Calculated properties

Within r2SCAN, an O atom (bonded to 1 Ga and 2 Zn; 3.57 Å from the defect) at interstitial H (charge -1; as a hydroxyl; nearest metals Zn at 2.4 Å, Zn at 2.4 Å, Ga at 2.8 Å, In at 2.9 Å and Ga at 3.0 Å) in In-Ga-Zn oxide (amorphous, 2:1:1 metal atomic ratio) (remark: such values missed their lab check; a learned potential made the glass; it may ionize in a larger cell; metals trap two of the electrons, and in HSE06 such forms are almost never as stable as charge +1) is found to have a ¹⁷O quadrupole coupling constant (C_Q) of 3.95 MHz and a quadrupolar asymmetry parameter η_Q of 0.83.
Within PBEsol, In at the Σ5 (310)[001] symmetric tilt grain boundary in fcc Rh (one solute atom per 0.91 nm²) (remark: only its sign in r2SCAN was checked against measurements) is found to have a solute-induced change in the work of separation per solute atom in the Rice-Wang model, solute staying where cleavage leaves it (negative = embrittling) of -0.69 eV.
The band of the umbrella of CH3 bonded to Si (3 modes per cell) at the reacting site after the step SiMe3Cl → SiMe3* + Cl* on bare TiN(100) (1.2 nm² cell) was studied in rev-vdW-DF2 (remark: such values missed their lab check in r2SCAN+rVV10; the product may have lower forms), where its intensity-weighted ⟨ν̃_harm⟩ equals 1262 cm-1.
Within rev-vdW-DF2, the band of the symmetric C-H stretch of CH2 bonded to C and three Mo (one mode per cell) at the reacting site before the step Et* → CH2=CH2* + H* (earlier: Et is adsorbed alone) on bare Mo(110) (1.1 nm² cell) is found to have a mean bond distance of the stretching bonds of 1.136 Å.
Within transition-state theory with Eckart tunneling on ωB97M-V//ωB97X-D3(BJ), the protolytic elimination of CH4 from Ga(CH3)2Cl + HCl to form Ga(CH3)Cl2 in the gas phase (remark: this method missed its lab check on rates) is found to have a log₁₀ of the rate coefficient in cm³ molecule⁻¹ s⁻¹ at 100 °C in the high-pressure limit of -19.1, a log₁₀ of the rate coefficient in cm³ molecule⁻¹ s⁻¹ at 200 °C in the high-pressure limit of -17.8, a log₁₀ of the rate coefficient in cm³ molecule⁻¹ s⁻¹ at 300 °C in the high-pressure limit of -16.9 and a log₁₀ of the rate coefficient in cm³ molecule⁻¹ s⁻¹ at 400 °C in the high-pressure limit of -16.3.
An O atom (bonded to 2 Ga and 1 Zn; 3.91 Å from the defect) at an O vacancy with one H 3.9 Å away (charge -1; as H on metal; the missing O was bonded to 1 Ga and 3 Zn; the metals nearest to the vacant site are Ga at 1.6 Å, Zn at 1.6 Å, Ga at 2.0 Å, Ga at 3.2 Å and Ga at 3.3 Å) in In-Ga-Zn oxide (amorphous, 1:3:2 metal atomic ratio) was studied in HSE06 on r²SCAN geometries (remark: such values missed their lab check; a learned potential made the glass; it may ionize in a larger cell; metals trap two of the electrons, and in HSE06 such forms are almost never as stable as charge +1), where its ¹⁷O quadrupole coupling constant (C_Q) equals 6.12 MHz.
Within r2SCAN, bulk InP (F-43m) in which 1.56% of the phosphorus sites are occupied by antimony (impurity density 3.1×10²⁰ cm⁻³) (periodic impurity array (q = 0), undoped r2SCAN+rVV10 latt. params., w/o SOC) (remark: the same calculation in HSE06 missed its lab check) is found to have a calculated E_g(doped) − E_g(undoped), taken between host-like band edges of -0.023 eV.
A Si atom (bonded to 3 Si at 2.31 to 2.36 Å and 1 Sb at 2.62 Å; bonded to the added Sb; 2.0 Å into the Si from the interface) at a Si dangling bond (backed by two Si and one O) with Sb in place of the Si (charge 0; 0.1 Å into the Si from the interface) in a stack of HfO2 on (001) silicon was studied in r²SCAN ΔSCF on HSE06 geometries (remark: atoms' shifts narrowly missed their lab check; one small model of the interface; the frozen core made Si's shifts 12% too large in test molecules), where its Si 2p core-level shift (CLS) referenced to the same atom in the defect-free cell equals 0.12 eV.
Within transition-state theory on r²SCAN+rVV10, one Ar atom in vitreous Na2Si2O5 (at one cell's bottleneck, in a ring of 2 Na, 5 Si and 7 O atoms, centred 1.3 Å from the nearest atom of the undisturbed glass, closest contact Ar to O 2.60 Å) (remark: not checked against measurements; a learned potential made the glass; bonds of the glass change; uncertain by an order of magnitude or more; a real film may be far more permeable) is found to have a log₁₀ gas permeability in mol·m/(m²·s·Pa), that cell, dilute limit, 25 °C of -39.0, a log₁₀ gas permeability in mol·m/(m²·s·Pa), that cell, dilute limit, 200 °C of -29.9 and a log₁₀ gas permeability in mol·m/(m²·s·Pa), that cell, dilute limit, 400 °C of -25.2.
Ti–N bond cleavage in Ti(OH)3-NHTi(OH)3 (a cluster model of the oxidized titanium nitride surface) by Cl⁻ in aqueous solution (3 additional explicit water molecules, 1 M etchant, pathway in which the metal first binds the incoming group) was studied in ωB97M-V/SMD//B3LYP-D4 (remark: this method missed its lab check; includes the metal's uptake of water; the metal may hold too few waters; forms with a further bridge, which can be much lower, were left out), where its ΔE_el(separated reactants → reactant complex) equals -114.0 kJ/mol, its electronic energy of TS1 (Ti–Cl bond formation) relative to the isolated reactants equals -75.4 kJ/mol, its relative electronic energy of the intermediate with the bond uncleaved and a new ligand other than water at the metal center (separated reactants = 0) equals -100.7 kJ/mol, its relative electronic energy of TS2 (Ti-N scission, separated reactants as zero) equals -62.0 kJ/mol and its electronic energy of the post-reaction complex with respect to the separated reactants equals -146.1 kJ/mol.
O interstitial in amorphous InGaZnO4 (at a site where it rests at charge 0 as a peroxide ion, with O bonded to Ga at 1.86 Å, Ga at 2.25 Å, and O bonded to Zn at 1.92 Å) was studied in r2SCAN (remark: a learned potential made the glass; not checked against measurements, and a related check on crystals missed; one site in one model; includes a lasting rearrangement of the glass), where its transition level (2−/0) above E_v equals 0.25 eV.
Within HISS + one-dimensional multiphonon theory with HSE06 coupling, Pt on In's site in zinc-blende InP (F-43m) (net spin 3 μB at charge 0 and 2 μB at charge -1) (remark: the spin is unsure; from an extrapolated curve; other routes probably dominate; such values missed their lab check badly, and real capture can be far faster) is found to have a direct multiphonon hole capture cross-section at 300 K, charge state -1 of 2.4e-20 cm².
the reaction NH2* + O* → NH* + OH* on Mo/Si-terminated tetragonal MoSi2(110) was studied in optB88-vdW//rev-vdW-DF2 (remark: not checked against measurements), where its reaction energy with each species adsorbed separately equals 0.17 eV.
Within ωB97M-V//r²SCAN+rVV10, the reaction AlBr2* + F* + SiBr4(g) → AlBr3* + SiFBr3(g) at a top Al atom (originally bonded to 6 F) on sixfold-coordinated site on the α-AlF3 (01-12) surface (surface unit cell of 1.92 nm²) (remark: not checked against measurements; a state may be metastable) is found to have a reaction energy of the ligand's uptake of 1.21 eV.
Within HSE06, H_i in a-In-Sn-Zn-O (In:Sn:Zn = 3:1:2) (145-atom supercell, sample 3) (remark: a learned potential made the glass; not checked against measurements; the RPA puts such levels lower in energy) is found to have an E_c − E(+1/-1) between the ground-state sites of the two charge states (q = -1: hydride only) of -1.27 eV and a +1/-1 transition level depth below the conduction band edge, from the global-minimum site of each charge state of -0.78 eV.
Within r²SCAN+rVV10, a gain peak (mostly the antisymmetric Si-O stretch of O bonded to two Si) in the infrared difference spectrum (after less before, reacting groups only, field normal to the surface, 20 cm-1 line width) of the step O-H* + SiMe3(OEt) → O-SiMe2(OEt)* + CH4 on (101) surface of α-cristobalite SiO2 with 4.9 Q³ silanols/nm² (1.6 nm² supercell) (remark: such values missed their lab check in r2SCAN+rVV10; the product may have lower forms) is found to have a harm. freq. of 1192 cm-1.
An O atom (neighbours Zn at 1.83 Å (which has 4 O), Zn at 1.87 Å (4 O), In at 2.08 Å (5 O)) in In-Ga-Zn oxide (amorphous, 2:1:3 metal atomic ratio) (undefected host, quenched structure no. 7, broadening width 1 eV, energies corrected to reproduce the experimental peak in ZnO) was studied in r²SCAN with a full core hole (remark: such values missed their lab check; a learned potential made the glass), where its X-ray absorption onset E_onset at the O K edge (0.25 Mb criterion) equals 531.74 eV, its center of mass of the O K-edge XAS spectrum between 528 and 548 eV equals 538.77 eV, its position of the 1st of 4 absorption peaks at the O K edge equals 534.0 eV, its absorption peak position E_peak at the O K edge (peak 2 of 4) equals 537.1 eV, its hν at O K-edge XAS peak 3 of 4 equals 540.2 eV and its O K-edge XAS peak position (4th of 4 peaks) equals 543.9 eV.
The band of the antisymmetric deformation of CH3 bonded to Si (6 modes per cell) at the reacting site after the step N-H* + SiMe3(NMe2) → N-SiMe3* + HNMe2 on amorphous Si3N4 surface terminated with 4.3 NH2 and 4.3 NH groups per nm² (1.2 nm² supercell) was studied in PBEsol (remark: not checked against measurements; one small patch, and a learned potential made the glass; the product may have lower forms), where its infrared band strength per cell for out-of-plane polarisation equals 6.0 km/mol.
Within RPBE on r²SCAN geometries, vacancy-mediated In diffusion in ScAl (Pm-3m, No. 221) (substitutional on the Al site, paired with V_Al) (remark: not checked against measurements) is found to have a vacancy–solute binding energy, positive for attraction of 0.04 eV.
a single Al adatom on Ir(100) was studied in transition-state theory on r²SCAN+rVV10 (remark: this method missed its lab check on barriers), where its single-path hopping rate in the most favourable direction at 25 °C equals 9e-08 s⁻¹, its single-path hopping rate in the most favourable direction at 100 °C equals 0.00093 s⁻¹, its single-path hopping rate in the most favourable direction at 250 °C equals 35 s⁻¹ and its single-path hopping rate in the most favourable direction at 400 °C equals 12000 s⁻¹.
Ta_Zn in MgZnO2 (Pmc21, No. 26) (ordered alloy) was studied in DD-RSH-CAM (remark: spin-orbit coupling matters here, and is left out; less sure for a partly filled d or f shell; a lower state may be missing; the host's gap may be too wide), where its triple donor level (2+/3+) above E_v equals 4.47 eV, its triple donor level (2+/3+) below E_c equals 1.26 eV, its double donor level (+/2+) above E_v equals 4.87 eV and its double donor level (+/2+) below E_c equals 0.86 eV.
S on O's site in β-Ga2O3 (C2/m) (charge +1, spin 1/2, on the O site with 3 Ga at a mean 1.91 Å, about C1 symmetry, nucleus: S with 3 Ga at 2.22 to 2.46 Å and 1 O at 2.54 Å, part of the defect and with the most spin) was studied in HSE06 (remark: this charge is never the stable one; the isotropic part lacks core polarization), where its isotropic ³³S hyperfine constant equals 67.5 MHz and its anisotropic ³³S hyperfine parameter b (A∥ = a + 2b) equals 58.8 MHz.
Within HSE06 (partly with r²SCAN force constants) + T-matrix and Boltzmann transport, Er at the In position in bixbyite In$_{2}$O$_{3}$ (indium site of C2 point symmetry, charge q = +2, scattering from mobile carriers omitted) (remark: the same calculation in r2SCAN missed its lab check on dopants that give free carriers; the defect's scattering is probably a little low) is found to have a critical defect density n_c for a 10% loss of lattice thermal conductivity (LTC) at 300 K of 5.3e+19 cm^-3.
Ir(CH2CHCH)/IrSi(011) (b < a < c setting, Si-terminated) with 15.3 Si/nm² preadsorbed (1.57 nm² surface supercell) was studied in rev-vdW-DF2 (remark: the surface itself rearranges; the layer is metastable), where its closest Ir(ads)–Si(surf) contact equals 2.42 Å, its nearest-neighbour distance from adsorbate Ir to surface Ir equals 3.01 Å, its closest C(ads)–Si(surf) contact equals 1.85 Å, its length of the longest C-H bond within the adsorbed species equals 1.11 Å, its maximum C-C bond length within the adsorbate equals 1.49 Å and its r(Ir–C) within the adsorbate equals 2.19 Å.
Within r²SCAN+rVV10, one HF molecule in amorphous GeS2 (at one cell's bottleneck, centred 2.38 Å from the nearest atom of the undisturbed glass, closest contact H to S 2.01 Å, at the transition state) (remark: a learned potential made the glass) is found to have a highest harmonic normal-mode frequency of the gas species with the glass network fixed of 3240 cm-1, a 2nd highest harmonic vibrational wavenumber of the guest in the rigid glass of 700 cm-1, a harmonic vibrational frequency of the guest's 3rd highest mode with the glass atoms frozen of 550 cm-1, a rigid-host harmonic frequency ω of guest mode 4 (in descending order of frequency) of 220 cm-1 and a rigid-host harmonic frequency ω of guest mode 5 (in descending order of frequency) of 170 cm-1.
Within G0W0@ωB97X-D3(BJ)//ωB97X-D3(BJ), gaseous TaHCl3 (name: trichlorohydridotantalum) (remark: not checked against measurements) is found to have an ionisation energy of occupied level 1, counted from the highest, degenerate levels grouped of 7.7 eV, an ionisation energy of occupied level 2, counted from the highest, degenerate levels grouped of 12.0 eV, an ionisation energy of occupied level 3, counted from the highest, degenerate levels grouped of 12.1 eV, an ionisation energy of occupied level 4, counted from the highest, degenerate levels grouped of 12.6 eV, an ionisation energy of occupied level 5, counted from the highest, degenerate levels grouped of 12.8 eV and an ionisation energy of occupied level 6, counted from the highest, degenerate levels grouped of 13.2 eV.
HCHO* dissociation to HCO* + H* over Si-terminated HfSi(210) (lattice constants b < c < a) was studied in harmonic transition-state theory on rev-vdW-DF2 (remark: this method missed its lab check on barriers), where its log10 k_f(200 °C) in s⁻¹ equals 6.5, its log10 k_f(300 °C) in s⁻¹ equals 7.7, its log10 k_f(400 °C) in s⁻¹ equals 8.6, its log10 of the reverse rate constant in s⁻¹ at 300 °C, per site at unit coverages equals 8.4 and its log₁₀ of the surface reaction probability per collision from the gas phase at 300 °C equals 0.0.
Within r2SCAN, an O atom (bonded to 3 Ga; 2.49 Å from the defect) at an O vacancy holding one H (charge +1; as H on metal; the missing O was bonded to 3 Ga; nearest metals Ga at 1.6 Å, Ga at 2.0 Å, Ga at 3.0 Å, Ga at 3.1 Å and Zn at 3.3 Å) in amorphous Ga-Zn oxide (Ga:Zn = 5:1) (remark: not checked against measurements; a learned potential made the glass; includes a lasting rearrangement of the glass; without the cell's charged background, about 0.2 eV higher per unit of positive charge; with the core hole its sign may differ) is found to have an initial-state ΔBE(O 1s) vs. the O mean in the defect-free film of 0.39 eV and an initial-state oxygen 1s core-electron binding energy minus that of the same atom without the defect of 0.07 eV.
A C atom (in C2H5Zn; bonded to 3 H and C) of the adsorbed product of the step ZnEt2 → ZnEt* + Et* on adsorbate-free Cu (110) facet (surface concentration Γ = 0.93 nm⁻²) was studied in r²SCAN on r²SCAN+rVV10 geometries (remark: the product may have lower forms), where its Bader atomic charge q(C) in the electronic ground state equals 0.06 e, its Bader charge of C with the core hole (hole charge included) equals -1.09 e and its extra electrons in the adsorbate's Bader volumes with the core hole relative to the ground state (overestimate of charge transfer) equals 0.54.
An O atom (bonded to 2 In and 2 Zn; 3.12 Å from the defect) at an O vacancy (charge 0; the missing O was bonded to 2 In and 2 Zn; nearest metals In at 1.4 Å, Zn at 1.7 Å, In at 2.6 Å, Zn at 2.7 Å and Zn at 3.0 Å) in amorphous ternary oxide containing indium and zinc in a mole ratio of 1 to 1 was studied in LAK on r²SCAN geometries (remark: such values missed their lab check; a learned potential made the glass; it may ionize in a larger cell), where its ¹⁷O quadrupole coupling constant (C_Q) equals -1.72 MHz.
The reaction H2S → SH* + H* (dissociative adsorption) on rutile TiO2 (110) with no adsorbates (surface cell area 1.15 nm²) was studied in transition-state theory on ωB97M-V//r²SCAN+rVV10 (remark: r2SCAN+rVV10 missed its lab check on barriers; sensitive to the slab's thickness), where its log10 of the surface reaction rate constant in s⁻¹, starting from the adsorbed state, at 100 °C equals 9.2, its log10 of the surface reaction rate constant in s⁻¹, starting from the adsorbed state, at 200 °C equals 9.8, its log10 of the surface reaction rate constant in s⁻¹, starting from the adsorbed state, at 300 °C equals 10.2 and its log10 of the surface reaction rate constant in s⁻¹, starting from the adsorbed state, at 400 °C equals 10.5.
Within RPBE//rev-vdW-DF2, SiH2I2(ads) on (Co,Si)-terminated CoSi(100) with PF3(ads) already present at 4.3 nm⁻² (1.17 nm² surface supercell) (remark: the same calculation in rev-vdW-DF2 missed its lab check on clean surfaces) is found to have an adsorption energy (negative values indicate binding) of 0.28 eV.